Sn substituting for V in Sc2VAlO6 (R3) (1 in 4) was studied in TASK, where its cell spin magnetic moment equals 7 Bohr magnetons and its highest spin magnetic moment among all atomic sites equals 2.184 Bohr magnetons. hexagonal PtTi6Te2(10-10) (P-62m) (18.7 Å slab) was studied in HISS, where its density of states N(E) averaged over approximately EF ± 0.2 eV equals 0.482 states/eV per atom. Within r²SCAN50, tetragonal NiCs2Cl5 (I4mm) is found to have a magnetization M of 0.12 μB per atom. Within PET-MAD-S 1.6 (machine-learned potential), tetragonal Ga3Rh2Ru (P4/mmm) is found to have an isotropic shear modulus μ (Hill approximation) of 82.42 GPa, an isotropic Young's modulus in the Voigt–Reuss–Hill (VRH) scheme of 215.2 GPa, a C11 of 287.3 GPa, a C12 of 142.1 GPa, a C13 of 120.7 GPa and a C33 of 320.6 GPa. orthorhombic SnAu2SrSe4(010) (I222) (11.8 Å slab) was studied in PBEsol, where its electron affinity χ equals 4.29 eV. Within PBEsol, Ba-site La in tetragonal barium oxide (BaO) (P4_2/mnm) (sublattice concentration 1/16) (remark: doubtful) is found to have a substitutional energy of -1.11 eV. Cu-site Ru in tetragonal CZTS (Cu2ZnSnS4) (I-42m) (sublattice concentration 1/8) was studied in r²SCAN+D3(BJ), where its calculated E_gap (HOMO-LUMO) equals 0.029 eV. Within PBEsol, trigonal AgYS2 (P3m1) is found to have a CBM effective mass of 0.84 m_e. hexagonal HfBe2 (P6/mmm) was studied in r²SCAN+rVV10, where its calculated energy gap equals 0.00 eV. Within r²SCAN+rVV10, Co-site Ni (14-fold site) in triclinic Al5Co2RhRu2 (P1) (sublattice concentration 1/6) is found to have a density of states N(E) averaged over approximately EF ± 0.4 eV of 0.358 states/eV per atom. tetragonal Nb2TiHfSc4Ge4 (I-42m) was studied in r²SCAN, where its mass per unit volume equals 6.342 g/cm³, its mean distance to the closest neighbouring atom equals 2.800 Å, its a equals 5.590 Å, its c lattice constant equals 14.79 Å, its mean interatomic distance between titanium and its 8 nearest neighbouring atoms equals 2.786 Å and its mean interatomic distance between hafnium and its 8 nearest neighbouring atoms equals 2.807 Å. Within HSE06+D3, a sheet of rhombohedral sodium hexachloropalladate(IV) (Na2PdCl6) (R-3) (2 monolayers) is found to have a calculated lowest direct band-gap energy E_dir of 3.104 eV.